Relaxed structures from a DFT study of S on C's site next to S on C's site in C (Fd-3m)

They can include metastable forms, forms that only their symmetry keeps from distorting, and reference structures, such as a clean host or a free molecule. Many lattices were held, and may come from another functional. Learned potentials proposed many of the starting structures, and made any amorphous part.

A supercell with the defect (94 C and 2 S atoms, charge +2), relaxed in r2SCAN:
96
Lattice="-7.1196 3.5598 3.5598 -7.1196 -5.3397 1.7799 0 1.7799 8.8994" pbc="T T T"
C -4.005 -2.224 1.341
C -2.223 -0.464 1.329
C -6.683 -4.887 2.235
C -4.902 -3.095 2.245
C -3.12 -1.34 2.226
C -1.356 0.443 2.205
C -4.902 0.414 2.252
C -7.57 -4.005 3.112
C -5.782 -2.218 3.122
C -4 -0.46 3.129
C -7.558 -0.442 3.12
C -5.781 1.337 3.124
C -2.19 1.332 3.15
C -6.683 -3.102 3.992
C -8.447 -1.329 4.011
C -4.897 -1.335 4.003
C -6.673 0.441 4.005
C -3.111 0.443 4.01
C -8.457 2.219 4.011
C -4.893 2.227 4.011
C -10.172 -3.13 4.071
C -11.119 -2.216 4.924
C -7.558 -2.219 4.897
C -3.999 -2.208 4.878
C -5.779 -0.457 4.882
C -9.343 -0.443 4.896
C -2.228 -0.446 4.893
C -7.564 1.327 4.888
C -4.001 1.328 4.887
C -5.788 3.114 4.889
C -8.451 -3.1 5.796
C -10.234 -1.327 5.793
C -6.673 -1.334 5.781
C -3.11 -1.329 5.782
C -8.456 0.442 5.782
C -4.894 0.415 5.755
C -1.343 0.445 5.785
C -6.68 2.216 5.766
C -3.105 2.218 5.766
C -5.782 1.279 6.618
C -7.608 3.111 6.626
C -7.585 -3.978 6.682
C -9.34 -2.218 6.672
C -5.78 -2.214 6.676
C -7.564 -0.451 6.666
C -4 -0.452 6.666
C -11.125 -0.438 6.674
C -9.348 1.329 6.668
C -2.223 1.334 6.673
C -4.825 2.103 7.445
C -6.784 4.08 7.454
C -6.704 -3.082 7.568
C -12.02 -1.337 7.55
C -8.458 -1.329 7.558
C -4.893 -1.328 7.566
C -10.239 0.446 7.558
C -6.681 0.424 7.556
C -3.104 0.425 7.559
C -8.475 2.218 7.559
C -11.105 -2.232 8.416
C -9.343 -0.451 8.434
C -12.904 -0.423 8.42
C -3.986 1.296 8.447
S -5.867 3.019 8.37
C -7.581 -2.204 8.458
C -5.788 -0.451 8.452
C -7.611 1.282 8.45
C -0.461 1.34 8.474
C -8.462 -3.113 9.346
C -10.218 -1.345 9.307
C -8.477 0.422 9.341
C -4.901 0.43 9.343
C -12.019 0.475 9.312
C -3.099 2.188 9.334
C -6.683 -1.325 9.353
C -6.79 2.107 9.421
C -11.005 -0.325 10.106
C -9.343 -2.225 10.233
C -7.571 -0.448 10.234
C -9.308 1.372 10.231
C -5.792 -2.179 10.279
C -5.787 1.299 10.256
C -7.586 3.122 10.26
C -3.888 2.991 10.351
C -8.453 -1.334 11.125
C -6.684 0.431 11.138
C -10.171 0.513 11.108
C -8.451 2.236 11.139
C -6.705 4.007 11.156
S -11.72 -1.031 11.421
C -9.313 -0.438 12.019
C -11.118 1.367 12.022
C -9.34 3.113 12.021
C -13.023 -0.317 12.141
C -10.234 2.235 12.912
C -12.036 0.519 12.978

A supercell with the defect (94 C and 2 S atoms, charge +2), relaxed in HSE06:
96
Lattice="-7.1196 3.5598 3.5598 -7.1196 -5.3397 1.7799 0 1.7799 8.8994" pbc="T T T"
C -4.006 -2.224 1.341
C -2.224 -0.464 1.329
C -6.683 -4.887 2.235
C -4.902 -3.094 2.245
C -3.12 -1.34 2.226
C -1.356 0.442 2.205
C -4.903 0.413 2.252
C -7.571 -4.005 3.112
C -5.783 -2.218 3.122
C -4.001 -0.46 3.128
C -7.558 -0.442 3.119
C -5.782 1.337 3.123
C -2.189 1.331 3.151
C -6.684 -3.103 3.992
C -8.446 -1.329 4.011
C -4.898 -1.336 4.003
C -6.673 0.441 4.005
C -3.111 0.442 4.01
C -8.457 2.218 4.011
C -4.893 2.226 4.011
C -10.17 -3.132 4.073
C -11.119 -2.216 4.925
C -7.558 -2.22 4.897
C -4 -2.209 4.878
C -5.779 -0.457 4.882
C -9.343 -0.443 4.896
C -2.228 -0.446 4.893
C -7.564 1.327 4.888
C -4.001 1.327 4.887
C -5.789 3.113 4.889
C -8.451 -3.1 5.796
C -10.234 -1.327 5.794
C -6.673 -1.334 5.78
C -3.111 -1.329 5.782
C -8.456 0.442 5.782
C -4.894 0.415 5.755
C -1.343 0.444 5.784
C -6.68 2.216 5.766
C -3.105 2.218 5.765
C -5.784 1.28 6.619
C -7.607 3.109 6.626
C -7.585 -3.98 6.682
C -9.34 -2.218 6.671
C -5.781 -2.215 6.675
C -7.564 -0.451 6.665
C -4.001 -0.452 6.666
C -11.125 -0.438 6.674
C -9.349 1.329 6.667
C -2.224 1.334 6.673
C -4.825 2.102 7.443
C -12.021 -1.337 7.55
C -6.785 4.079 7.453
C -6.704 -3.083 7.567
C -8.458 -1.329 7.557
C -4.893 -1.328 7.565
C -10.24 0.446 7.558
C -6.681 0.425 7.556
C -3.104 0.425 7.558
C -8.474 2.218 7.559
C -11.106 -2.233 8.415
C -9.343 -0.451 8.434
C -12.906 -0.424 8.42
C -7.611 1.283 8.449
C -3.987 1.296 8.446
S -5.856 3.03 8.379
C -7.581 -2.204 8.458
C -5.789 -0.451 8.452
C -0.462 1.34 8.474
C -8.462 -3.113 9.346
C -10.219 -1.346 9.306
C -8.476 0.423 9.341
C -4.901 0.43 9.342
C -12.02 0.474 9.312
C -3.099 2.188 9.333
C -6.683 -1.325 9.352
C -6.791 2.107 9.42
C -11.005 -0.325 10.103
C -9.344 -2.226 10.233
C -7.571 -0.448 10.233
C -9.307 1.373 10.23
C -5.793 -2.178 10.28
C -5.788 1.299 10.255
C -7.586 3.122 10.259
C -3.888 2.987 10.352
C -8.453 -1.335 11.124
C -6.684 0.431 11.138
C -10.169 0.515 11.106
C -8.451 2.237 11.139
C -6.705 4.006 11.155
S -11.701 -1.012 11.441
C -9.313 -0.439 12.019
C -11.119 1.368 12.022
C -9.34 3.113 12.02
C -13.027 -0.316 12.142
C -10.234 2.235 12.912
C -12.037 0.521 12.98

A supercell with the defect (94 C and 2 S atoms, charge +2), relaxed in PBEsol:
96
Lattice="-7.1196 3.5598 3.5598 -7.1196 -5.3397 1.7799 0 1.7799 8.8994" pbc="T T T"
C -4.005 -2.224 1.342
C -2.223 -0.465 1.329
C -6.683 -4.887 2.235
C -4.902 -3.094 2.245
C -3.12 -1.341 2.226
C -1.356 0.443 2.206
C -4.905 0.412 2.252
C -7.571 -4.005 3.112
C -5.783 -2.218 3.122
C -4 -0.461 3.129
C -7.559 -0.442 3.12
C -5.782 1.336 3.123
C -2.189 1.33 3.15
C -6.685 -3.102 3.992
C -8.447 -1.328 4.011
C -4.898 -1.335 4.003
C -6.673 0.441 4.006
C -3.111 0.442 4.01
C -8.457 2.218 4.012
C -4.893 2.226 4.01
C -10.172 -3.13 4.071
C -11.12 -2.216 4.924
C -7.559 -2.219 4.896
C -3.999 -2.208 4.877
C -5.78 -0.456 4.882
C -9.343 -0.443 4.896
C -2.227 -0.446 4.892
C -7.564 1.327 4.889
C -4.001 1.327 4.886
C -5.789 3.113 4.889
C -8.451 -3.1 5.796
C -10.235 -1.327 5.793
C -6.673 -1.334 5.78
C -3.11 -1.329 5.782
C -8.456 0.442 5.782
C -4.894 0.415 5.755
C -1.343 0.444 5.784
C -6.68 2.216 5.767
C -3.105 2.217 5.765
C -5.784 1.281 6.62
C -7.605 3.109 6.628
C -7.585 -3.979 6.682
C -9.34 -2.218 6.671
C -5.781 -2.215 6.675
C -7.564 -0.451 6.665
C -4 -0.452 6.666
C -11.125 -0.438 6.674
C -9.348 1.329 6.667
C -2.223 1.334 6.673
C -4.823 2.102 7.444
C -12.021 -1.337 7.55
C -6.784 4.082 7.454
C -6.705 -3.082 7.566
C -8.458 -1.328 7.557
C -4.893 -1.329 7.565
C -10.239 0.446 7.558
C -6.68 0.426 7.556
C -3.104 0.424 7.557
C -8.473 2.218 7.559
C -11.106 -2.232 8.415
C -9.343 -0.45 8.433
C -12.905 -0.423 8.419
C -7.609 1.284 8.448
C -3.986 1.295 8.446
S -5.851 3.034 8.386
C -7.582 -2.203 8.458
C -5.789 -0.451 8.452
C -0.462 1.34 8.475
C -8.462 -3.113 9.346
C -10.219 -1.347 9.305
C -8.476 0.422 9.341
C -4.902 0.429 9.343
C -12.021 0.475 9.31
C -3.099 2.186 9.332
C -6.683 -1.325 9.352
C -6.791 2.106 9.423
C -11.004 -0.324 10.097
C -9.344 -2.226 10.232
C -7.572 -0.448 10.234
C -9.307 1.373 10.229
C -5.794 -2.178 10.28
C -5.788 1.298 10.256
C -7.586 3.122 10.26
C -3.888 2.981 10.352
C -8.455 -1.335 11.124
C -6.686 0.43 11.138
C -10.172 0.513 11.108
C -8.451 2.236 11.14
C -6.707 4.005 11.156
S -11.702 -1.014 11.438
C -9.314 -0.439 12.019
C -11.119 1.367 12.022
C -9.34 3.112 12.021
C -13.032 -0.316 12.142
C -10.234 2.235 12.912
C -12.036 0.519 12.978

A supercell with the defect (94 C and 2 S atoms, charge +2), relaxed in RPBE:
96
Lattice="-7.1196 3.5598 3.5598 -7.1196 -5.3397 1.7799 0 1.7799 8.8994" pbc="T T T"
C -4.005 -2.224 1.341
C -2.222 -0.465 1.33
C -6.684 -4.887 2.235
C -4.902 -3.095 2.245
C -3.12 -1.341 2.226
C -1.355 0.442 2.206
C -4.904 0.412 2.252
C -7.571 -4.005 3.112
C -5.783 -2.218 3.122
C -4 -0.461 3.129
C -7.559 -0.442 3.12
C -5.782 1.336 3.123
C -2.189 1.33 3.15
C -6.685 -3.102 3.992
C -8.447 -1.329 4.011
C -4.898 -1.335 4.003
C -6.673 0.441 4.006
C -3.111 0.442 4.01
C -8.457 2.218 4.012
C -4.894 2.226 4.01
C -10.173 -3.13 4.07
C -11.12 -2.216 4.924
C -7.559 -2.219 4.896
C -3.999 -2.208 4.877
C -5.78 -0.456 4.882
C -9.343 -0.443 4.896
C -2.227 -0.446 4.893
C -7.564 1.327 4.889
C -4.001 1.327 4.886
C -5.789 3.113 4.889
C -8.452 -3.1 5.795
C -10.235 -1.327 5.793
C -6.673 -1.334 5.78
C -3.11 -1.329 5.781
C -8.456 0.442 5.782
C -4.894 0.415 5.755
C -1.343 0.444 5.784
C -6.679 2.216 5.767
C -3.105 2.218 5.765
C -5.784 1.282 6.621
C -7.605 3.109 6.628
C -7.585 -3.979 6.682
C -9.34 -2.218 6.671
C -5.781 -2.215 6.675
C -7.564 -0.451 6.665
C -4 -0.452 6.666
C -11.125 -0.438 6.674
C -9.348 1.329 6.667
C -2.223 1.334 6.673
C -4.823 2.103 7.445
C -12.021 -1.337 7.55
C -6.783 4.082 7.455
C -6.706 -3.082 7.566
C -8.458 -1.328 7.557
C -4.893 -1.329 7.565
C -10.239 0.446 7.558
C -6.68 0.426 7.556
C -3.104 0.424 7.558
C -8.473 2.219 7.559
C -11.106 -2.232 8.415
C -12.905 -0.423 8.419
C -9.342 -0.45 8.433
C -7.609 1.284 8.448
C -3.986 1.295 8.447
S -5.85 3.036 8.387
C -7.582 -2.203 8.458
C -5.789 -0.451 8.452
C -0.463 1.34 8.475
C -8.462 -3.113 9.346
C -10.218 -1.347 9.304
C -8.476 0.423 9.341
C -4.902 0.429 9.343
C -12.022 0.475 9.31
C -3.099 2.186 9.332
C -6.684 -1.325 9.352
C -6.79 2.108 9.423
C -11.005 -0.325 10.096
C -9.344 -2.226 10.232
C -7.572 -0.448 10.234
C -9.308 1.373 10.229
C -5.794 -2.179 10.28
C -5.788 1.298 10.256
C -7.586 3.122 10.26
C -3.888 2.981 10.351
C -8.455 -1.335 11.124
C -6.686 0.43 11.138
C -10.172 0.513 11.107
C -8.452 2.236 11.14
C -6.707 4.005 11.156
S -11.702 -1.014 11.439
C -9.314 -0.439 12.019
C -11.119 1.366 12.022
C -9.34 3.112 12.021
C -13.033 -0.317 12.141
C -10.234 2.234 12.912
C -12.036 0.519 12.978
